Q: What does DFT (r2SCAN) give for a Ta vacancy in a stack of amorphous SiO2 between TaN(001) electrodes with 4.0 more O per nm² (in the electrode's outer plane at interface 1, at a site bonded to 5 N + 1 O, 8.0×10¹³ per cm²) (remark: one site in one model; includes another atom's leaving its site)?
A: The separation of the closest O–N pair of neighbours across the vacancy is 2.59 Å.